## Sn2Si2CGe3 [Cmm2], neutral V_Si (next to 1 C), 32-atom supercell, referenced to the pure elements
DFT-LDA results
formation enthalpy: 2.91 eV

## Sr2Pd3AgBi4 [P-4m2], neutral Pd-on-Bi antisite (site 3 of 3), 30-atom cell, from the pure elements
r²SCAN results
formation enthalpy: 1.45 eV

## Al2CuNi2Ti [Amm2], neutral B_i, 24-atom supercell, referenced to the pure elements
HSE results
remark: doubtful: it includes the strain energy of another functional's geometry
formation enthalpy: 1.45 eV

## ordered Rb0.5Li0.5Cl [P4/nmm], neutral Cl_i, 32-atom supercell, referenced to the pure elements
GGA-PBEsol results
formation enthalpy: 1.05 eV

## Ca3Ag8Ga [Cm], neutral Ag vacancy (site 2 of 4), 36-atom cell, from the pure elements
r2SCAN+SOC results
remark: doubtful: it includes the strain energy of another functional's geometry
formation enthalpy: 0.96 eV

## Ti3Al [P63/mmc], neutral Al vacancy, 24-atom cell, Al-rich
DFT-LDA results
remark: doubtful: it includes the strain energy of another functional's geometry
formation enthalpy: 4.11 eV

## Zn6Cu5Pd [Cmmm], neutral V_Zn (next to 6 Cu, 2 Pd and 4 Zn), 36-atom supercell, referenced to the pure elements
PET-OMat-S (machine-learned potential) results
formation enthalpy: 1.07 eV

## ScY3Mg2 [P4/mmm], neutral Y_Sc, 54-atom supercell, referenced to the pure elements
HSE results
remark: doubtful: it includes the strain energy of another functional's geometry
formation enthalpy: 0.15 eV

## Cu2AgCl4 [P-42m], neutral V_Cu, 28-atom supercell, referenced to the pure elements
r2SCAN+rVV10 results
formation enthalpy: 1.35 eV

## Mg2Cd4SeTe5 [Pmm2], neutral Te vacancy (site 4 of 5), 24-atom cell, from the pure elements
r²SCAN results
formation enthalpy: 3.09 eV

## PdRb2H6 [Fm-3m], neutral V_H, 36-atom supercell, referenced to the pure elements
HSE results
remark: doubtful: it includes the strain energy of another functional's geometry
formation enthalpy: 0.91 eV

## Hf4SiC2 [P21/m], neutral V_Hf (3-fold site), 28-atom supercell, referenced to the pure elements
r2SCAN+SOC results
remark: doubtful: it includes the strain energy of another functional's geometry
formation enthalpy: 4.87 eV

## PtSn3S4Se4 [Pm], neutral O_i, 24-atom supercell, referenced to the pure elements
rVV10 results
formation enthalpy: -1.14 eV

## ordered TaMoS1.5Se2.5 [P3m1], neutral V_Ta (next to 3 S and 3 Se), 36-atom supercell, referenced to the pure elements
HSE results
remark: doubtful: it includes the strain energy of another functional's geometry
formation enthalpy: 4.61 eV

## NbCs2Br2I4 [I4/mmm], neutral Br_i, 36-atom supercell, referenced to the pure elements
r²SCAN results
formation enthalpy: -0.02 eV

## Y8As3PS4 [R-3m], neutral V_S (site 2 of 2), 32-atom supercell, referenced to the pure elements
r²SCAN results
formation enthalpy: 4.85 eV